{"formula": "TiRhGe", "sg": "P-62m", "xc": "r2SCAN", "Im ε_inter at ħω = 3 eV": 18, "Im ε_inter at ħω = 5 eV": 9.2}
{"formula": "BiInF4", "sg": "I41/amd", "xc": "r2SCAN", "bandgap pressure coefficient αP [meV/GPa]": -44.4, "calculated band gap volume deformation potential [eV]": 3.07, "calculated derivative of the smallest direct gap with respect to ln V [eV]": 3.50, "hydrostatic bulk modulus [GPa]": 69.1}
{"formula": "Tl2B4O7", "sg": "P-1", "xc": "r2SCAN", "O 2p electron count per atom (filled states)": 4.9, "mean energy of the filled oxygen 2p states measured from the valence band edge [eV]": -3.59}
{"formula": "CeAgBr6", "sg": "P-1", "xc": "HSE06", "max abs(m) in Ag atomic spheres [μ_B]": 0.27, "max abs(m) in Br atomic spheres [μ_B]": 0.12}